Simulation summary

KPaO₂Se [P4mm]; DFT (r2SCAN); hole mass (in the ab plane) 1.0 m_e; hole mass (along c) 2.1 m_e
Rh₅PdGa₄ [P4/mmm]; DFT (r2SCAN); mean Bader charge (Rh) -0.54 e; mean Bader charge (Pd) -0.10 e; mean Bader charge (Ga) 0.70 e
Na₂MgGeCl₆ [R3]; DFT (r2SCAN); mean electron effective mass 1.10 electron masses
Co₂TaTe₆ [C2/m]; r2SCAN+rVV10; colour CIELAB (L*) 73; colour CIELAB (a*) 1; colour CIELAB (b*) 3; colour CIELAB (C*) 3
CsK₂AgBr₄ [Cmcm]; r2SCAN+rVV10; electron density of states mass 0.44 m_e; effective density of conduction states at 300 K 7.4e+18 per cm³; distance to the next conduction band 0.33 eV; hole mass 3.0 m_e; hole density of states mass 4.8 m_e; effective density of valence states at 300 K 2.6e+20 per cm³
beta-TiBr3 [P63/mcm]; r2SCAN+U+rVV10; distance to the next valence band of its spin 0.00 eV
Ba₂Fe(HP₂O₇)(P₂O₇) [P1]; hybrid DFT (HSE06); theoretical band gap 4.02 eV
SrAu₉Bi₂ [R-3m]; DFT (r2SCAN); unscreened plasma energy of free electrons 3.81 eV; lowest plasmon 10.92 eV; plasmonic quality −ε1/ε2 at 633 nm 0.04; sunlight absorbed by an opaque piece 40 %; daylight through a 10 nm film 22 %; width of hyperbolic range 0.00 eV
K4Ce3ThSe8 [R-3m]; hybrid DFT (HSE06); theoretical band gap 0.00 eV
Li₃MgHg₂ [P-3m1]; DFT (r2SCAN); electrons per atom (filled shells, Hg 5d) 10; band centre from the Fermi level (filled shells, Hg 5d) -7.65 eV
YbAl₂Se₄ [Cccm]; DFT (r2SCAN); field gradient Vzz (Yb) 5.49 ×10²¹ V/m²; field gradient's asymmetry (Yb) 0.76; field gradient Vzz (Al) -0.96 ×10²¹ V/m²; field gradient's asymmetry (Al) 0.35; quadrupole coupling size (Al) 3.41 MHz; highest NQR line (Al) 0.999 MHz
La₂Pt₃Ga₂ [Cmcm]; DFT (r2SCAN); field gradient Vzz (Ga) 4.06 ×10²¹ V/m²; field gradient's asymmetry (Ga) 0.98; quadrupole coupling size (Ga) 16.8 MHz; highest NQR line (Ga) 9.66 MHz
BaPbMgTe3 [P21/m]; r2SCAN+rVV10; mean Bader charge (Ba) 1.42 e; mean Bader charge (Pb) 0.76 e; mean Bader charge (Mg) 1.60 e; mean Bader charge (Te) -1.26 e
Sr2CuSbS5 [Cmc21]; DFT (r2SCAN); distance to the next valence band 0.00 eV
Cs₃AuTe₂ [R-3c]; r2SCAN+rVV10; electron density of states mass 0.42 m_e; effective density of conduction states at 300 K 6.7e+18 per cm³; distance to the next conduction band 0.63 eV; hole mass 2.7 m_e; hole density of states mass 3.8 m_e; effective density of valence states at 300 K 1.9e+20 per cm³
Sr₂CaSbN [P4/mmm]; hybrid DFT (HSE06); theoretical band gap 0.80 eV
CaZr₂Zn₆ [P6/mmm]; DFT (r2SCAN); formation energy -0.30 eV per atom
CoNiGa₂ [P4/mmm]; DFT (r2SCAN); electrons per atom (filled shells, Co 3d) 8.0; band centre from the Fermi level (filled shells, Co 3d) -1.88 eV; electrons per atom (filled shells, Ni 3d) 8.9; band centre from the Fermi level (filled shells, Ni 3d) -2.24 eV; electrons per atom (filled shells, Ga 4s) 1.0; band centre from the Fermi level (filled shells, Ga 4s) -7.85 eV
Ca₂YPaN₄ [P2/m]; r2SCAN+SOC; valence spin splitting 0.00 meV; valence spin splitting coefficient α 0.00 eV Å; conduction spin splitting 0.00 meV; conduction spin splitting coefficient α 0.00 eV Å
Fe₃Rh₄Si [I4/mmm]; DFT (r2SCAN); field gradient Vzz (Rh) -2.38 ×10²¹ V/m²; field gradient's asymmetry (Rh) 0.16; field gradient Vzz (Si) 0.00 ×10²¹ V/m²
Ti6GeSi2 [P-62m]; DFT (r2SCAN); interband ε2 (3 eV) 17; interband ε2 (5 eV) 8.4
ZnGaAl₂ [P4/mmm]; DFT (r2SCAN); volume 15.8 Å³ per atom
Hf₂Pd₉Cu [P4/mmm]; DFT (r2SCAN); interband ε2 (3 eV) 17; interband ε2 (5 eV) 7.9
BiMnGeO5 [C2/c]; r2SCAN+U; nearest neighbours (Ge–O) 1.75 Å; nearest neighbours (Mn–O) 1.90 Å; nearest neighbours (Bi–O) 2.16 Å